DFT results

beta-trisilicon tetranitride [P6_3/m], Mg_{Si}–Si_{N}, charge +3, C1 but nearly Cs symmetry, local vibrational mode: the highest of 2, mainly a stretch of N-Si
functional: r2SCAN
remark: may depend on the cell's size and k-points; may lie within the host's longitudinal optical band
harmonic wavenumber: 1135 cm^-1

hydroxylated monoclinic HfO2(-111), with 2.3 terminal OH and 2.3 bridging OH per nm², band of the Hf-O stretch of OH bonded to Hf (mixed with the torsion of OH bonded to Hf; one mode per cell) at the reacting site after the step (O)2HfCl2* + H2O → (O)2HfCl(OH)* + HCl (earlier: HfCl4 binds at O-H and loses Cl as HCl, then the grafted group loses Cl as HCl to another O-H), 1.3 nm² cell
functional: rev-vdW-DF2
remark: such values missed their lab check in r2SCAN+rVV10; the product may have lower forms
harmonic wavenumber: 524 cm^-1

OH-terminated α-cristobalite SiO2(101) with 4.9 single Si-OH groups per nm², band of the Si-O stretch of OH bonded to Si (mixed with the motion of the slab's own bonds; the higher in wavenumber of 2 such; one mode per cell) at the reacting site after the step O-SiH2I* + H2O → O-SiH2(OH)* + HI (earlier: SiH2I2 binds at O-H and loses I as HI), 1.6 nm² surface cell
functional: r2SCAN+rVV10
remark: such values missed their lab check in r2SCAN+rVV10; the product may have lower forms
harmonic wavenumber: 950 cm^-1
harmonic wavenumber with deuterium substituted for hydrogen: 947 cm^-1

c-elemental silicon, B_{Si}–C_{i}, charge 0, C2v symmetry, local vibrational mode: the highest of 4, mainly a stretch of C-B
functional: PBEsol at r2SCAN's lattice
harmonic frequency calculated in the 64-atom host supercell with one k-point: 1151 cm^-1

gaseous FeOCl2⁺, sextet, rearranged, cation of: dichlorooxoiron
functional: ωB97X-D3(BJ)
harmonic vibrational wavenumber (mode 1 of 6, in increasing order): 27 cm^-1
harmonic vibrational wavenumber (mode 2 of 6, in increasing order): 83 cm^-1
harmonic vibrational wavenumber (mode 3 of 6, in increasing order): 203 cm^-1
harmonic vibrational wavenumber (mode 4 of 6, in increasing order): 490 cm^-1
harmonic vibrational wavenumber (mode 5 of 6, in increasing order): 656 cm^-1
harmonic vibrational wavenumber (mode 6 of 6, in increasing order): 771 cm^-1

alpha-aluminium oxide, H_{i}–O_{i}, charge -1, C1 symmetry, local vibrational mode: the 2nd highest of 5, a bend or wag of H across its bond to O
functional: HSE06 at r2SCAN's lattice
harmonic frequency calculated in the 80-atom host supercell with one k-point: 1293 cm^-1

zinc-blende Si0.5Ge0.5 [F-43m], F_{i}–O_{i}, an ordered alloy, charge -1, Cs symmetry, local vibrational mode: the 2nd highest of 7 found about its light atoms
functional: HSE06 at r2SCAN's lattice
remark: the defect has a further local mode, which wasn't calculated
harmonic frequency calculated in the 64-atom host supercell with one k-point: 562 cm^-1

wurtzite aluminium nitride, B_{Al}–H_{i}, charge -1, Cs symmetry, local vibrational mode: the 2nd highest of 5, a bend or wag of H across its bond to B
functional: r2SCAN
harmonic wavenumber: 1678 cm^-1
harmonic vibrational frequency of the deuterated defect (H → D): 1210 cm^-1

HfZrO4 [Pc], C on O's site next to Sr on Hf's site, polar orthorhombic phase, Hf and Zr in alternate (001) planes, charge +4, at a 3-fold site of O, C1 symmetry, local vibrational mode: the 3rd highest of 5, mostly of atoms other than the defect's C
functional: PBEsol at r2SCAN's lattice
remark: its lab check passed, but had no case like this; the structure changed as it relaxed
harmonic wavenumber: 1090 cm^-1

gaseous AlCl2⁺, singlet, cation of: aluminium dichloride
functional: ωB97X-D3(BJ)
harmonic vibrational wavenumber (mode 1 of 4, in increasing order): 139 cm^-1
harmonic vibrational wavenumber (mode 2 of 4, in increasing order): 140 cm^-1
harmonic vibrational wavenumber (mode 3 of 4, in increasing order): 438 cm^-1
harmonic vibrational wavenumber (mode 4 of 4, in increasing order): 822 cm^-1

molybdenite (molybdenum(IV) sulfide) [P6_3/mmc], C_{S}–H_{i}, 2H polytype, at the measured lattice, charge -1, C3v symmetry, local vibrational mode: the 5th highest of 5, mostly of atoms other than the defect's H and C, in a phonon gap
functional: r2SCAN
remark: its lab check passed, but had no case like this
harmonic wavenumber: 248 cm^-1

gaseous InCl2Br, name: bromodichloroindium
functional: ωB97X-D3(BJ)
harmonic vibrational wavenumber (mode 1 of 6, in increasing order): 76 cm^-1
harmonic vibrational wavenumber (mode 2 of 6, in increasing order): 90 cm^-1
harmonic vibrational wavenumber (mode 3 of 6, in increasing order): 97 cm^-1
harmonic vibrational wavenumber (mode 4 of 6, in increasing order): 275 cm^-1
harmonic vibrational wavenumber (mode 5 of 6, in increasing order): 389 cm^-1
harmonic vibrational wavenumber (mode 6 of 6, in increasing order): 411 cm^-1

wurtzite gallium(III) nitride, B_{Ga}–F_{N}, charge +2, Cs symmetry, local vibrational mode: the highest of 9
functional: HSE06 at r2SCAN's lattice
harmonic wavenumber: 956 cm^-1

4H-carborundum, As_{Si}–Mg_{Si}, 4H polytype, charge +1, Cs symmetry, local vibrational mode: the 2nd highest of 4, mostly of atoms other than the defect's Mg, in a phonon gap
functional: PBEsol at r2SCAN's lattice
remark: its lab check passed, but had no case like this
harmonic wavenumber: 662 cm^-1